Calculated properties

* near-interface V_Si in the HfO2/SiO2/Si(110) gate stack, 0.8 Å into the Si from interface 1, the upper (110) face of Si against SiO2, at a site bonded to 1 O + 3 Si: TASK (remark: one site in one model; shallow levels aren't counted; includes a wider rearrangement of the stack) charge state stable for all Fermi levels in the Si band gap 0.00 e